Simulation summary

With HSE06 on r2SCAN geometries, we obtain for an O atom (bonded to 2 In and 2 Zn; 3.08 Å from the defect) at an O vacancy (charge +2; the missing O was bonded to 1 In, 1 Ga and 1 Zn; nearest metals Zn at 2.1 Å, Ga at 2.4 Å, In at 2.5 Å, In at 3.0 Å and Zn at 3.0 Å) in amorphous In-Ga-Zn oxide (In:Ga:Zn = 4:2:3) (remark: such values missed their lab check; a learned potential made the glass; the sign means little, as η is near 1) a ¹⁷O C_Q of -3.14 MHz. With LAK on r2SCAN geometries, we obtain for an O atom (bonded to 1 Ga and 2 Zn; to 1 Ga and 3 Zn without the defect; 2.57 Å from the defect) at an O vacancy (charge +2; the missing O was bonded to 2 In and 1 Ga; nearest metals In at 2.5 Å, Ga at 3.0 Å, In at 3.0 Å, Zn at 3.1 Å and In at 3.3 Å) in underdense amorphous InGaZnO4 of density 5.53 g/cm³ (remark: such values missed their lab check; a learned potential made the glass) a ¹⁷O C_Q of 4.79 MHz. Calculations on an O atom (bonded to 3 In and 1 Ga at 1.86 to 2.55 Å) in amorphous indium gallium oxide with an atomic In:Ga ratio of 2:1 (undefected host, quenched structure no. 1) with r2SCAN (remark: such values missed their lab check; a learned potential made the glass) yield a ¹⁷O C_Q of -3.26 MHz and a η_Q of 0.64. Calculations on an O atom (bonded to 3 Ga at 1.84 to 2.00 Å) in amorphous indium gallium oxide with an atomic In:Ga ratio of 1:5 (undefected host, quenched structure no. 2) with r2SCAN (remark: such values missed their lab check; a learned potential made the glass; the sign means little, as η is near 1) yield a ¹⁷O C_Q of 3.70 MHz and a η_Q of 0.99. With HSE06 on r2SCAN geometries, we obtain for an O atom (bonded to 3 In and 1 Zn; 3.89 Å from the defect) at an O vacancy holding one H (charge -1; as H on metal; the missing O was bonded to 1 In and 3 Zn; nearest metals Zn at 1.6 Å, Zn at 1.8 Å, In at 2.0 Å, Zn at 2.2 Å and Zn at 3.1 Å) in amorphous In-Ga-Zn oxide (In:Ga:Zn = 5:1:6) (remark: such values missed their lab check; a learned potential made the glass; it may ionize in a larger cell; metals trap two of the electrons, and in HSE06 such forms are almost never as stable as charge +1) a ¹⁷O C_Q of -1.76 MHz. Calculations on an O atom (bonded to 2 Ga and 1 Zn; 3.58 Å from the defect) at an O vacancy holding one H (charge -1; as H on metal; the missing O was bonded to 2 In and 1 Ga; nearest metals In at 1.4 Å, In at 1.8 Å, Ga at 2.3 Å, Zn at 3.4 Å and Zn at 3.4 Å) in amorphous oxide with a metal composition of In:Ga:Zn = 1:3:2 with LAK on r2SCAN geometries (remark: such values missed their lab check; a learned potential made the glass; metals trap two of the electrons, and in HSE06 such forms are almost never as stable as charge +1) yield a ¹⁷O C_Q of 5.24 MHz. Calculations on an O atom (bonded to 2 In and 2 Zn; 3.04 Å from the defect) at an O vacancy holding two H (charge +2; as one H on metal and a hydroxyl; the missing O was bonded to 1 In, 1 Ga and 2 Zn; nearest metals Zn at 1.7 Å, Ga at 2.0 Å, Zn at 2.1 Å, In at 3.0 Å and Ga at 3.4 Å) in amorphous oxide with a metal composition of In:Ga:Zn = 3:1:2 with HSE06 on r2SCAN geometries (remark: such values missed their lab check; a learned potential made the glass; includes a lasting rearrangement of the glass) yield a ¹⁷O C_Q of -1.44 MHz. Calculations on an O atom (bonded to 3 In at 2.07 to 2.25 Å) in amorphous indium gallium oxide with an atomic In:Ga ratio of 3:1 (undefected host, quenched structure no. 4) with r2SCAN (remark: such values missed their lab check; a learned potential made the glass) yield a ¹⁷O C_Q of -3.23 MHz and a η_Q of 0.74.